aluminum nitride AlN in P6₃mc, ordered alloy with Sc substituting for 1 of 8 Al atoms, wurtzite-type, uncharged Al₇ScN₈ cell in space group P3m1, under pure shear stress along [1̄21̄0] on (101̄0), remaining stresses relaxed by r²SCAN → strain normal to the plane (at 21% shear strain) 3.0 %, strain normal to the plane (at 24.5% shear strain) 3.5 %
Si in Fd3̄m, ordered alloy with Ti substituting for 1 of 16 Si atoms, charge-neutral Si₁₅Ti cell with F4̄3m symmetry, sheared on the (111) plane in the [112̄] direction, remaining stresses relaxed to zero by r²SCAN (remark: the structure may change to another form before the highest stress) → strain normal to the plane (at 28% shear strain) -1.9 %